{"formula": "HfSeTe", "case": "chlorine on the tellurium site (ClTe) in a sheet, 25% Cl-doped", "xc": "PBEsol", "remark": "doubtful", "N(E) within ~0.4 eV of E_F [states/eV per atom]": 0.323}
{"formula": "PdPtTe2", "sg": "P-3m1", "case": "(11-20) surface plane, 8.4-Å-thick slab", "xc": "PBEsol", "N(E) within ~0.2 eV of E_F [states/eV per atom]": 0.462}